{"formula": "O vacancy with added F near the interface of SiO2 on the polar faces of GaN", "case": "interface 1 between GaN (Ga face, (0001)) and amorphous SiO2, 0.7 Å into the SiO2", "xc": "HISS", "remark": "one site in one model; shallow levels aren't counted", "stable charge state at the VBM of GaN [e]": 1, "q(E_F = E_CBM), GaN [e]": 0.00}